Simulation summary

CsKAgSb (space group Ama2), neutral K vacancy, 32-atom cell, from the pure elements by hybrid DFT (HSE06) (remark: doubtful: it includes the strain energy of another functional's geometry) => ΔE_f 1.64 eV
monoclinic Mg1 Sn5 Te6 (space group C2/m) by DFT (PBEsol) => enthalpy of formation -0.37 eV atom⁻¹
tetragonal Hg1 Se4 Si1 Tl2 (space group I-42m), neutral missing Tl atom (v_Tl), 32 atoms per supercell by hybrid DFT (HSE06) => computed largest gap near E_F 1.905 eV, computed occupied-unoccupied gap 0.000 eV
monoclinic Cr1 Mo8 W2(100) (space group C2/m), slab thickness = 15.3 Å by DFT (r2SCAN) => E_vac − E_F 4.25 eV
orthorhombic Co2 Cu1 Pt2(010) (space group Imm2), slab thickness = 5.4 Å by PBEsol+DMFT => computed energy band gap 0.00 eV
cubic Cu3 Mo1 Te4 (space group P-43m), Se on the Te site (Se_Te), substituted fraction x = 1/16 by DFT (r2SCAN) => a 5.877 Å, ⟨d_NN⟩ (dopant site, 4-fold coordination) 2.428 Å, per-atom volume change ΔV/V_0 -0.839 %
WMoS2Se2 (space group C2/m) by rVV10 => direction-averaged hole mass m_h (harmonic mean) 0.908 mₑ, polycrystalline shear modulus in the Voigt-Reuss-Hill approximation 27.42 GPa, Hill-averaged Young's modulus 70.07 GPa, Poisson's ratio (Voigt–Reuss–Hill average) 0.278
orthorhombic Ga1 In1 O4 Sr1 (space group Imma) by DFT (PBEsol) => K_0 132 GPa
tetragonal Ir8 Ti1(110) (space group I4/mmm), slab thickness = 5.7 Å by DFT (r2SCAN) => E_vac − E_F 5.14 eV
monoclinic Co9 Hf2 Zr1 (space group C2/m), neutral missing Co atom (v_Co) (site 3 of 3), 36 atoms per supercell by DFT (PBEsol) => electronic density of states near the Fermi level (within about 0.4 eV) 1.336 states/eV per atom, spin polarisation near the Fermi level -38.13 %, largest local spin magnetic moment μ_spin 1.415 μ_B
tetragonal Mo1 Ta14 W1 (space group P4/mmm) by hybrid DFT (HSE06) => electronic density of states near the Fermi level (within about 0.4 eV) 0.995 states/eV per atom
tetragonal Al5 Co1 Nb1 (space group P4/mmm), Fe on the Co site (Fe_Co), substituted fraction x = 1/4 by MACE-MPA-0 (machine-learned potential) => energy of substitution 0.32 eV
trigonal Co4 Ta1 W1 (space group P-3m1) by EAM (force field) => K_0 207 GPa
tetragonal Fe1 Pt3(100) (space group I4/mmm), slab thickness = 7.7 Å by DFT (PBEsol) => E_vac − E_F 5.29 eV
Pd3Se4 (space group C2/m) by DFT (PBEsol) => enthalpy of formation -0.32 eV atom⁻¹
tetragonal Fr2 H4 Mg1 (space group I4/mmm), neutral missing H atom (v_H) (6-fold site), 35 atoms per supercell by BLYP => net spin magnetic moment per cell 1 μ_B, largest local spin magnetic moment μ_spin 0.024 μ_B